Simulation summary

formula  system  functional  remark  shortest edge of the pseudocubic cell [Å]  middle edge of the pseudocubic cell [Å]  longest edge of the pseudocubic cell [Å]
antipolar o-ZrO2 (Pbca) with 3.12% anion-site N doping compensated by V_O on 1.56% of O sites  clamped to the polar phase's (001) plane at 0% biaxial strain, in its own lowest orientation, Zr32O61N2 cell  PBEsol  not checked against measurements  5.054  5.080  5.252
vacancy-compensated Sr-doped Pca2₁ Hf0.5Zr0.5O2, Sr on 3.12% of cation sites and vacancies on 1.56% of O sites  clamped to the polar phase's (001) plane at -3% biaxial strain, in its own lowest orientation, one quasi-random Zr16Hf15SrO63 cell  LDA  not checked against measurements  4.853  5.051  5.269
magnesium-doped Hf0.75Zr0.25O2, monoclinic P21/c polymorph, 6.25% cation-site substitution, 3.12% of O sites vacant as compensation  stress-free, one quasi-random Hf23Zr7Mg2O62 cell  PBEsol  not checked against measurements  5.113  5.154  5.279
co-substituted antipolar Pbca-HfO2 with Y at a cation fraction of 6.25% and H at an anion fraction of 3.12%  stress-free, one quasi-random Hf30Y2O62H2 cell  r²SCAN+rVV10  not checked against measurements  5.005  5.068  5.229
antipolar orthorhombic (Pbca) HfO2 with Lu on 6.25% of the cation sites and compensating vacancies on 1.56% of the O sites  clamped to the polar phase's (001) plane at -2% biaxial strain, in its own lowest orientation, one quasi-random Hf30Lu2O63 cell  r²SCAN  not checked against measurements  4.940  5.149  5.250
N-doped Pca2₁ Hf0.5Zr0.5O2 with N substituting on 3.12% of the anion sublattice and compensating O vacancies on 1.56% of O sites  clamped to the polar phase's (111) plane at 0% biaxial strain, in its own lowest orientation, one quasi-random Hf16Zr16O61N2 cell  r²SCAN+rVV10  not checked against measurements  5.043  5.081  5.255
Hf0.5Zr0.5O2 + 6.25 at.% Sr (cation basis), orthorhombic Pbca, antipolar, with 3.12% of O sites empty to balance the dopant charge  clamped to the polar phase's (111) plane at +2% biaxial strain, in its own lowest orientation, one quasi-random Hf15Zr15Sr2O62 cell  r²SCAN  not checked against measurements  5.078  5.173  5.321
tetragonal (P42/nmc) Hf0.25Zr0.75O2 with Ti on 6.25% of the cation sites  stress-free, one quasi-random Zr23Hf7Ti2O64 cell  LDA  not checked against measurements  5.013  5.018  5.104
polar orthorhombic (Pca21) HfO2 with Sn on 6.25% of the cation sites  clamped to the polar phase's (001) plane at -2% biaxial strain, in its own lowest orientation, one quasi-random Hf30Sn2O64 cell  r²SCAN  not checked against measurements  4.927  5.150  5.273
ZrO2 in the tetragonal P42/nmc structure with Nd replacing 6.25% of the cations, charge-balanced by vacancies on 1.56% of the O sites  clamped to the polar phase's (001) plane at 0% biaxial strain, in its own lowest orientation, one quasi-random Zr30Nd2O63 cell  r²SCAN+rVV10  not checked against measurements  5.083  5.116  5.295
vacancy-compensated La-doped Pca2₁ HfO2, La on 6.25% of cation sites and vacancies on 1.56% of O sites  clamped to the polar phase's (111) plane at -3% biaxial strain, in its own lowest orientation, one quasi-random Hf30La2O63 cell  PBEsol  not checked against measurements  5.017  5.059  5.196
polar orthorhombic (Pca21) HfO2 with Ba on 6.25% of the cation sites and compensating vacancies on 3.12% of the O sites  clamped to the polar phase's (111) plane at +2% biaxial strain, in its own lowest orientation, one quasi-random Hf30Ba2O62 cell  r²SCAN  not checked against measurements  5.080  5.157  5.296
non-polar orthorhombic (Pbcn) ZrO2 with S on 6.25% of the anion sites  stress-free, Zr32O60S4 cell  r²SCAN  not checked against measurements  5.080  5.280  5.720
non-polar orthorhombic (Pbcn) HfO2 with In on 6.25% of the cation sites and compensating vacancies on 1.56% of the O sites  clamped to the polar phase's (001) plane at 0% biaxial strain, in its own lowest orientation, one quasi-random Hf30In2O63 cell  PBEsol  not checked against measurements  5.028  5.231  5.592
t-phase Hf0.5Zr0.5O2 (space group P42/nmc) with 6.25 cation% Sr and 6.25 cation% W  stress-free, one quasi-random Hf14Zr14Sr2W2O64 cell  HSE06  not checked against measurements; the tetragonal cell is distorted, and is tetragonal only on average  5.089  5.115  5.338
P21/c ZrO2 with 3.12% of the cations replaced by Ga and 3.12% by V  stress-free, one quasi-random Zr30GaVO64 cell  r²SCAN  not checked against measurements  5.145  5.173  5.360
orthorhombic antipolar polymorph of Hf0.5Zr0.5O2 with Pbca symmetry  clamped to the polar phase's (011) plane at +2% biaxial strain, in its own lowest orientation, one quasi-random Hf16Zr16O64 cell  r²SCAN+rVV10  not checked against measurements  5.016  5.085  5.355
antipolar orthorhombic (Pbca) HfO2 with Sc on 6.25% of the cation sites and compensating vacancies on 1.56% of the O sites  clamped to the polar phase's (111) plane at +1% biaxial strain, in its own lowest orientation, one quasi-random Hf30Sc2O63 cell  PBEsol  not checked against measurements  5.025  5.069  5.246
t-phase HfO2 (space group P42/nmc) with 9.38 cation% Y and 9.38 cation% V  stress-free, one quasi-random Hf26Y3V3O64 cell  HSE06  not checked against measurements; the tetragonal cell is distorted, and is tetragonal only on average  5.080  5.110  5.198
monoclinic (P21/c) HfO2 with Sr on 3.12% of the cation sites, compensating vacancies on 1.56% of the O sites and uncompensated vacancies on 1.56% of the O sites  stress-free, one quasi-random Hf31SrO62 cell  r²SCAN+rVV10  not checked against measurements  5.092  5.196  5.258
co-substituted antipolar Pbca-ZrO2 with Nb at a cation fraction of 6.25% and N at an anion fraction of 3.12%  stress-free, one quasi-random Zr30Nb2O62N2 cell  r²SCAN  not checked against measurements  5.036  5.092  5.264
monoclinic (P21/c) HfO2 with Sr on 6.25% of the cation sites and Nb on 12.5% of the cation sites  stress-free, one quasi-random Hf26Nb4Sr2O64 cell  r²SCAN  not checked against measurements  5.137  5.202  5.299
HfO2 in the tetragonal P42/nmc phase with S at an anion-site fraction of 1.56%  stress-free, Hf32O63S cell  r²SCAN  not checked against measurements; the tetragonal cell is distorted, and is tetragonal only on average  5.127  5.132  5.323
antipolar orthorhombic (Pbca) ZrO2 with Mg on 6.25% of the cation sites and compensating vacancies on 3.12% of the O sites  clamped to the polar phase's (001) plane at +2% biaxial strain, in its own lowest orientation, one quasi-random Zr30Mg2O62 cell  r²SCAN+rVV10  not checked against measurements  4.961  5.168  5.344
HfO2 + 12.5 at.% Y (cation basis), orthorhombic Pbca, antipolar, with 3.12% of O sites empty to balance the dopant charge  clamped to the polar phase's (001) plane at 0% biaxial strain, in its own lowest orientation, one quasi-random Hf28Y4O62 cell  LDA  not checked against measurements  5.016  5.057  5.188
polar orthorhombic (Pca21) Hf0.5Zr0.5O2 with Ce on 12.5% of the cation sites  clamped to the polar phase's (001) plane at 0% biaxial strain, in its own lowest orientation, one quasi-random Hf14Zr14Ce4O64 cell  PBEsol  not checked against measurements  5.087  5.116  5.277
C-doped m-ZrO2 (P21/c), 3.12% of anion sites substituted, with 3.12% compensating O vacancies  stress-free, Zr32C2O60 cell  HSE06  not checked against measurements  5.167  5.202  5.338
P21/c Hf0.5Zr0.5O2 with 6.25% of the cations replaced by Sr and 12.5% by Nb  stress-free, one quasi-random Hf13Zr13Nb4Sr2O64 cell  LDA  not checked against measurements  5.083  5.175  5.224
ZrO2 in the tetragonal P42/nmc structure with Ho replacing 12.5% of the cations, charge-balanced by vacancies on 3.12% of the O sites  stress-free, one quasi-random Zr28Ho4O62 cell  r²SCAN+rVV10  not checked against measurements  5.125  5.126  5.156
vacancy-compensated Gd-doped Pca2₁ HfO2, Gd on 6.25% of cation sites and vacancies on 1.56% of O sites  clamped to the polar phase's (001) plane at -2% biaxial strain, in its own lowest orientation, one quasi-random Hf30Gd2O63 cell  LDA  not checked against measurements  4.896  5.095  5.221
monoclinic (P21/c) HfO2 with N on 3.12% of the anion sites and compensating vacancies on 1.56% of the O sites  clamped to the polar phase's (001) plane at 0% biaxial strain, in its own lowest orientation, Hf32O61N2 cell  r²SCAN  not checked against measurements  5.032  5.242  5.288
co-substituted antipolar Pbca-Hf0.5Zr0.5O2 with Sc at a cation fraction of 3.12% and H at an anion fraction of 1.56%  stress-free, one quasi-random Zr16Hf15ScO63H cell  r²SCAN  not checked against measurements  5.025  5.082  5.246